Calculated properties

Q: What does RPBE give for a single Si adatom on Cu(110) (remark: the same calculation in r2SCAN+rVV10 missed its lab check on barriers)?
A: The minimum activation energy for surface diffusion by hopping is 0.315 eV, the E_a for hopping along the second-fastest diffusion direction is 1.433 eV and the activation barrier for atomic exchange between the adatom and the surface layer is 0.279 eV.

Task: estimate the HSE06 on r²SCAN geometries result for an In atom (bonded to 6 O; to 5 O without the defect; 3.15 Å from the defect) at interstitial H (charge -1; as H on metal; nearest metals Ga at 1.6 Å, Zn at 1.9 Å, Zn at 3.1 Å, In at 3.2 Å and In at 3.3 Å) in amorphous phase of In-Ga-Zn-O with 2:1:3 cation stoichiometry (remark: such values missed their lab check, which had only other elements; a learned potential made the glass; usually not the lowest form at this charge; includes a lasting rearrangement of the glass).
Answer: ¹¹⁵In quadrupolar coupling constant C_Q -439 MHz